Calculated properties

TM gives Co5Si6 (space group Immm) (remark: doubtful: it includes the strain energy of another functional's geometry) a ΔEf of -0.57 eV atom⁻¹.

optB86b-vdW predicts that Fe2Ni (space group Immm) (remark: doubtful: it includes the strain energy of another functional's geometry) has a ΔEf of 0.04 eV atom⁻¹.

DFT (r2SCAN) predicts that MgGeZnSe3 (space group P3m1) has a ΔEf of -0.69 eV atom⁻¹.

LAK gives In4GeSb2Te (space group I-42m) (remark: doubtful: it includes the strain energy of another functional's geometry) a ΔEf of -0.30 eV atom⁻¹.

RPA@PBEsol predicts that RuPd3 (space group Pm-3m) (remark: doubtful: it includes the strain energy of another functional's geometry) has a ΔEf of 0.19 eV atom⁻¹.

optB88-vdW predicts that 1T''-NbTe2 (remark: doubtful: it includes the strain energy of another functional's geometry) has a ΔEf of -0.45 eV atom⁻¹.

DFT-PBEsol gives Ti3Co3GeSi2 (space group P-6) a ΔEf of -0.80 eV atom⁻¹.

MACE-MPA-0 (machine-learned potential) gives YTaN2 (space group P3m1) (38% unlike-species pairs, P3m1 ordering) a ΔEf of -1.42 eV atom⁻¹.

PET-OMat-S (machine-learned potential) gives TaPt2Al3 (space group P4/mmm) a ΔEf of -0.70 eV atom⁻¹.

DFT (LDA) gives In2Al4P3Sb3 (space group P3m1) (remark: doubtful: it includes the strain energy of another functional's geometry) a ΔEf of -0.23 eV atom⁻¹.

OFR2 gives SnPd4In (space group Cmmm) a ΔEf of -0.44 eV atom⁻¹.

r2SCAN-L predicts that Na2YScTe4 (space group P2/m) has a ΔEf of -1.44 eV atom⁻¹.

OFR2 predicts that Sc2PtAl4Si2 (space group I4/mmm) (remark: doubtful: it includes the strain energy of another functional's geometry) has a ΔEf of -0.67 eV atom⁻¹.

AM05 predicts that BaCoO2 (space group Cmme) (remark: doubtful: it includes the strain energy of another functional's geometry) has a ΔEf of -1.68 eV atom⁻¹.

DFT-PBEsol gives SrCdH4F8 (space group F222) a ΔEf of -2.28 eV atom⁻¹.

hybrid DFT (HSE06) gives PtAl3 (space group P63/mmc) a ΔEf of -0.60 eV atom⁻¹.

PET-OMat-S (machine-learned potential) gives Pt3Pd7 (space group Amm2) a ΔEf of -0.03 eV atom⁻¹.

MACE-MPA-0 (machine-learned potential) predicts that YBa2Au3O6 (space group P4/mmm) has a ΔEf of -1.66 eV atom⁻¹.

DFT-PBEsol gives Mg7S5SeTe (space group R3m) a ΔEf of -1.28 eV atom⁻¹.

DFT-PBEsol gives Co2AlIn (space group P-3m1) a ΔEf of -0.21 eV atom⁻¹.

DFT (r2SCAN) gives LaY2Fe9 (space group R-3m) (remark: doubtful: it includes the strain energy of another functional's geometry) a ΔEf of 0.11 eV atom⁻¹.

hybrid DFT (HSE06) gives Li3PSSe3 (space group Cm) a ΔEf of -0.91 eV atom⁻¹.

rVV10 predicts that ZrMo2Se4Te2 (space group Cm) has a ΔEf of -0.58 eV atom⁻¹.

DFT-PBEsol predicts that Ba2Si3O8 (space group C2/m) has a ΔEf of -2.81 eV atom⁻¹. As measured, Ba2Si3O8 (P21/c) has a formation enthalpy of -1002.5 kcal/mol (298 K).

rVV10 predicts that In4Se5S3 (space group Cm) (33% unlike-species pairs, Cm ordering) has a ΔEf of -0.40 eV atom⁻¹.

BLYP gives TaCoPtAl (space group F-43m) a ΔEf of -0.50 eV atom⁻¹.

mBEEF predicts that Ta3Co4Ge2Si2 (space group Immm) (remark: doubtful: it includes the strain energy of another functional's geometry) has a ΔEf of -0.44 eV atom⁻¹.

DFT (r2SCAN) predicts that Zr5Al2Ge3 (space group R-3m) has a ΔEf of -0.52 eV atom⁻¹.

PET-OMat-S (machine-learned potential) predicts that RbTlIn2Cl4 (space group P2/m) has a ΔEf of -1.29 eV atom⁻¹.

optB88-vdW gives LaNiBi2 (space group P4/nmm) (remark: doubtful: it includes the strain energy of another functional's geometry) a ΔEf of -0.51 eV atom⁻¹.

rVV10 gives C2N2Te3 (space group Pnma) a ΔEf of 0.45 eV atom⁻¹.

DFT (LDA) gives Ba3GaO (space group Pm-3m) a ΔEf of -1.27 eV atom⁻¹.